Formula  Space group  System  Method  Result
MoWS₂Se₂  Pm  -  PBE+D3(BJ)  unit-cell edge length a 5.568 Å; lattice parameter b 3.217 Å; cell parameter along the c axis 12.57 Å; density 7.487 g/cc; average distance from each atom to its closest neighbor 2.446 Å; β angle of the conventional unit cell 98.60 °
In3NAs2  Imm2  +3% biaxial strain in the (001) plane  GGA-PBEsol  unit-cell edge length a 4.141 Å; lattice parameter b 12.59 Å; cell parameter along the c axis 5.422 Å; density 5.972 g/cc; average distance from each atom to its closest neighbor 2.338 Å; minimum first-shell coordination distance d_min of As 2.612 Å